First-principles data

bare NiSi(010), in the setting Pnma, whose b is the shortest axis versus amorphous SiO2 with 4.1 OH per nm², initial uptake of MoCl5 after the inhibitor aniline (100 Pa; a full layer wherever it stays), precursor at 10 Pa by transition-state theory on r2SCAN+rVV10 (no better than guessing on published processes) (remark: this method missed its lab check on sticking probabilities; first steps on ideal surfaces, not a film's selectivity; one patch of a glass that a learned potential made; the limits are for a further step that takes 1 s or no time; the slab has a lower form; this approach missed its lab check on selectivity; uptake on NiSi(010) is rough; uptake on SiO2 may be too low) -> lower limit of log10 of the uptake rate on NiSi(010) over that on SiO2 (550 °C) 0.2, upper limit of log10 of the uptake rate on NiSi(010) over that on SiO2 (550 °C) 2.2